{"formula": "orthorhombic U2KTe6", "sg": "No. 71", "xc": "MACE-MPA-0 (machine-learned potential)", "remark": "without LO-TO splitting", "top optical phonon [cm-1]": 145}